Simulation summary

Compound & Space group & System & Method & Remark & Defect formation energy [eV] \\
\hline
LaPdIn & P31m & neutral La vacancy, 27-atom cell, from the pure elements & hybrid DFT (HSE06) & doubtful: it includes the strain energy of another functional's geometry & 3.38 \\
VCr2AlB4 & Pmmm & neutral N interstitial, 32-atom cell, from the pure elements & DFT (PBEsol) & - & 0.12 \\
tetragonal MgLa12Al3 & P4/mmm & neutral vacant La site (site 4 of 5), relative to the pure elements, supercell of 32 atoms & DFT (PBEsol) & - & 1.41 \\
In2PSb & P1 & neutral P vacancy (site 1 of 2), 36-atom cell, from the pure elements & DFT (PBEsol) & doubtful & 1.66 \\
orthorhombic Fe2Pt3 & Fdd2 & neutral Fe antisite on the Pt site (site 1 of 2), Pt-rich limit, 30-atom supercell & DFT (PBEsol) & - & 0.59 \\
tetragonal Ba2ZrTiO6 & P4mm & neutral vacant Ba site, relative to the pure elements, supercell of 30 atoms & DFT (r2SCAN) & - & 9.77 \\
trigonal Mg3Y3AuCu2 & P31m & neutral Au antisite on the Cu site, relative to the pure elements, supercell of 27 atoms & MACE-MPA-0 (machine-learned potential) & - & -1.44 \\
orthorhombic CsAlCl4 & Pnma & neutral vacant Al site, relative to the pure elements, supercell of 24 atoms & r2SCAN+D3(BJ)-ATM & doubtful: the cell, or its vacuum, may be too small for this result & 8.49 \\
rhombohedral LaY4Se5 & R-3m & neutral interstitial H atom, relative to the pure elements, supercell of 30 atoms & DFT (LDA) & doubtful: it includes the strain energy of another functional's geometry & -0.33 \\
tetragonal Mg6InAl & P4/mmm & neutral vacant Mg site (next to 4 Al and 8 Mg), relative to the pure elements, supercell of 32 atoms & hybrid DFT (HSE06) & doubtful: it includes the strain energy of another functional's geometry & 0.76 \\
tetragonal Yb2SnGe2 & P4/mbm & neutral vacant Sn site, relative to the pure elements, supercell of 30 atoms & PET-OMat-S (machine-learned potential) & - & 0.70 \\
IrAgCu2Al4 & P3m1 & neutral Ir-on-Al antisite (next to 6 Al, 4 Cu and 3 Ir), 32-atom cell, from the pure elements & MACE-MPA-0 (machine-learned potential) & - & 1.10 \\
rhombohedral La6ZrO12 & R-3 & neutral vacant O site (next to 4 La), relative to the pure elements, supercell of 38 atoms & r2SCAN+rVV10 & - & -0.49 \\
Tl2Sn2S3 & C2/c & neutral S vacancy (2-fold site), 28-atom cell, from the pure elements & hybrid DFT (HSE06) & doubtful: it includes the strain energy of another functional's geometry & 2.01 \\
orthorhombic Pd5CuSn2 & Pbam & neutral vacant Cu site, relative to the pure elements, supercell of 32 atoms & hybrid DFT (HSE06) & doubtful: it includes the strain energy of another functional's geometry & 0.71 \\
cubic NiSn2 & Fm-3m & neutral interstitial H atom, Sn-rich limit, 24-atom supercell & hybrid DFT (HSE06) & doubtful: it includes the strain energy of another functional's geometry & 1.07 \\
tetragonal CoPt6Sn & P4/mmm & neutral vacant Sn site, relative to the pure elements, supercell of 32 atoms & DFT (r2SCAN) & - & 2.36 \\
CrTiCN & P-1 & neutral C-on-N antisite, 32-atom cell, from the pure elements & DFT (PBEsol) & - & 1.52 \\
trigonal Au3Ag5In4 & P3m1 & neutral vacant Ag site (next to 12 Ag), relative to the pure elements, supercell of 48 atoms & DFT (r2SCAN) & - & 0.98 \\
orthorhombic SrCaGa4O8 & Imm2 & neutral native O interstitial, relative to the pure elements, supercell of 28 atoms & DFT (PBEsol) & - & 1.04 \\
WMo2S6 & Cm & neutral S vacancy (site 2 of 4), 36-atom cell, from the pure elements & N12 & doubtful: it includes the strain energy of another functional's geometry & 2.95 \\
trigonal CdGa2SiO6 & P-3m1 & neutral Cd antisite on the Ga site, relative to the pure elements, supercell of 40 atoms & DFT (r2SCAN) & - & 4.20 \\
cubic HfNiGe & F-43m & neutral native Ni interstitial, relative to the pure elements, supercell of 24 atoms & PET-OMat-S (machine-learned potential) & - & 0.71 \\
orthorhombic In3AlP2Sb2 & Fmm2 & neutral native Sb interstitial, relative to the pure elements, supercell of 32 atoms & DFT (r2SCAN) & - & 3.10 \\